Simulation summary

r2SCAN+D3(BJ) run on Cl6 In1 Sb1 (P312, #149), neutral point defect Vac_{Cl}, 24-atom cell finished: cell spin magnetic moment = 1 μB, maximum local spin moment = 0.252 μB
GGA-PBEsol run on Fe3Co2Ni7 (C2), (001) surface, 6.0 Å film finished: WF = 5.20 eV
PBEsol+U run on F6 Ni1 Pd1 (R-3, #148), (11-20) face, 7.4 Å film finished: maximum local spin moment = 1.776 μB
GGA-PBEsol run on Au2 Eu1 Ge2 (I4/mmm, #139), neutral point defect Vac_{Ge}, 25-atom cell, from the pure elements finished: defect formation enthalpy ΔHf = 1.11 eV
TM run on C1 Sc2 (P-3m1, #164), point defect B_{C}, 1 in 9 finished: DOS within ~0.4 eV of EF = 0.815 states/eV per atom
HSE run on Ag1 La1 Mg1 Pd1 (R3m, #160), (11-20) face, 7.0 Å film (remark: doubtful: it includes the strain energy of another functional's geometry) finished: surface energy = 0.88 J m⁻²
r2SCAN+D3(BJ)-ATM+SOC run on Ba2In3Ga4Sn (P-4m2) finished: DOS within ~0.4 eV of EF = 0.312 states/eV per atom
optPBE-vdW run on O6 Sr1 Ta2, (010) slab, about 8 Å thick (on the ordered crystal's own axes), with Sb for the outermost Ta finished: EA = 4.29 eV
PET-OMAD-S (machine-learned potential) run on MgY2Sc (P4mm), neutral Mg interstitial, 32-atom cell, from the pure elements finished: defect formation enthalpy ΔHf = 1.75 eV
r²SCAN run on La2YPt2 (P4/mbm), neutral O interstitial, 30-atom cell, from the pure elements finished: defect formation enthalpy ΔHf = -6.00 eV
PET-MAD-S 1.6 (machine-learned potential) run on Mg6Sb2N (Fm-3m) finished: K0 = 56 GPa
HSE run on Co2 Fe3 (P4/mmm, #123) finished: calculated band gap = 0.00 eV
LDA run on Ag1 Hf1 Zr2 (P4/mmm, #123), (110) face, 8.9 Å film finished: DOS within ~0.2 eV of EF = 1.318 states/eV per atom
HSE run on Au1 K3 Sn4 (Pmmn, #59), neutral point defect He_{i}, 32-atom cell, from the pure elements (remark: doubtful: it includes the strain energy of another functional's geometry) finished: defect formation enthalpy ΔHf = 0.24 eV
HISS run on N2 Nb1 Ta1 (P321, #150) finished: DOS within ~0.4 eV of EF = 0.075 states/eV per atom
GGA-PBEsol run on TiFeSi (P-62m), Ge substituting for Si (next to 3 Fe and 6 Ti), 1 in 9 finished: lattice constant a = 6.351 Å, c = 3.269 Å, ⟨dNN⟩ (dopant site, 9-fold coordination) = 2.516 Å, atomic volume change ΔΩ/Ω0 = 0.558 %